r2SCAN gives SrMnSO6 (P312) a m$_{e}$* of 1.32 mₑ. HSE06+D3 gives fluorine (F) (R$\bar{3}$m, rhombohedral) (at 4 GPa) (remark: doubtful: two programs disagree under rVV10) a m$_{e}$* of 1.26 mₑ. PBEsol predicts that GaIn$_{3}$P$_{4}$ (Amm2, orthorhombic) (+2.25% biaxial strain parallel to (001), zero out-of-plane strain) has a m$_{e}$* of 0.04 mₑ. LDA gives NaHTe (P21/m) a m$_{e}$* of 0.44 mₑ. BLYP+D3 gives ZnLiNaS$_{2}$ (P3m1, trigonal) (+1.5% biaxial strain parallel to (0001), zero out-of-plane strain) a m$_{e}$* of 0.20 mₑ. LDA gives C$_{10}$H$_{4}$Cl$_{2}$N$_{2}$S (P$\bar{1}$, triclinic) (at 6 GPa) (remark: doubtful) a m$_{e}$* of 1.40 mₑ. WC gives SnZnNa$_{2}$Se$_{4}$ (I$\bar{4}$2m, tetragonal) (at 1 GPa) a m$_{e}$* of 0.42 mₑ. LDA predicts that COSe (R3m, rhombohedral) (+1.5% (10$\bar{1}$0) biaxial strain) has a m$_{e}$* of 1.16 mₑ. PBEsol gives magnesium orthostannate (Mg$_{2}$SnO$_{4}$) (Cmc2$_{1}$, orthorhombic) a m$_{e}$* of 0.29 mₑ. LDA predicts that Pb$_{4}$GeSe$_{3}$Te$_{2}$ (R$\bar{3}$m, rhombohedral) (constrained to the Pb$_{4}$SnSe$_{3}$Te$_{2}$ lattice) has a m$_{e}$* of 0.12 mₑ. GFN1-xTB (tight binding) gives W2MoSe6 (P-6m2) (-1.5% biaxial strain in the (0001) plane) (remark: doubtful: it relaxed to a cell whose proportions differ from the given one's by over 8%) a m$_{e}$* of 0.78 mₑ. LAK gives AgAlSiTe4 (I-4) a m$_{e}$* of 0.55 mₑ. HSE06 gives InTlF6 (R-3) a m$_{e}$* of 0.52 mₑ. LDA gives BaF2 (P63/mmc) (at 8 GPa) a m$_{e}$* of 0.51 mₑ. r2SCAN predicts that InB$_{4}$N$_{5}$ (I$\bar{4}$, tetragonal) has a m$_{e}$* of 0.61 mₑ. LDA predicts that CsZnCoH6 (P312) has a m$_{e}$* of 0.80 mₑ.